Computed values

| compound | symmetry | case | theory | result | experimental value |
|---|---|---|---|---|---|
| ZrP₂ | #62 | ε_[010] = +3%, uniaxial | RPBE | density of electronic states g(E) within roughly 0.4 eV on either side of the Fermi level 0.176 states/eV per atom | - |
| HfGeO₄ | #65 | +2% equibiaxial strain in (001) | LDA | calculated band gap 1.57 eV | - |
| 3C-GaP | - | - | HSE06@PBE | calculated band gap 2.25 eV | band gap = 2.26 eV (cubic, 300 K) |
| ordered Ge₀.₁₈₇₅Si₀.₈₁₂₅ | #8 | ε_[100] = +2%, uniaxial | SevenNet-0 (machine-learned potential) | strain energy Es 2.947 meV atom⁻¹; uniaxial stress (tension positive) 2.249 GPa | - |
| SnTe2 | Fd-3m | - | rSCAN | calculated band gap 0.00 eV | - |
| LiTaF3 | P63/mmc | - | PBEsol | formation enthalpy -1.88 eV/atom | - |
| ordered AlAs₀.₅P₀.₅ | #160 | - | PBE | hole eff. mass (directional harmonic avg.) 0.275 m₀ | - |
| Ti3VO6 | Pm | - | SCAN | density of electronic states g(E) within roughly 0.2 eV on either side of the Fermi level 0.295 states/eV per atom; spin polarization around the Fermi energy -30.02 %; max. atomic spin moment ms 1.386 Bohr magnetons | - |